Simulation summary

[HSE06] ferroelectric orthorhombic HfO2, Mg_{Hf}–F_{O} center, charge 0, spin 1/2, on the O site with 3 Hf at a mean 2.10 Å, about C1 symmetry, nucleus: O with 2 Hf at 2.00 to 2.09 Å and 1 Mg at 2.16 Å, 2.62 Å from the atom with the most spin (remark: this charge is never the stable one; the electron may be partly the host's own): smallest-magnitude principal value of the ¹⁷O hyperfine tensor = -0.97 MHz, principal component of A(¹⁷O) with the second-largest magnitude = -1.22 MHz, ¹⁷O principal hyperfine coupling constant (largest in magnitude) = -26.3 MHz, core contribution to the ¹⁷O Fermi contact term = 6.87 MHz